We ran RPBE on Al impurity at the Σ9 (114)[1$\bar{1}$0] symmetric tilt grain boundary in body-centered cubic W (one solute atom per 0.85 nm²) (remark: the same calculation in r2SCAN missed its lab check) and found that its segregation energy from a substitutional site in bulk W (negative if bound) (most stable site) is -0.61 eV.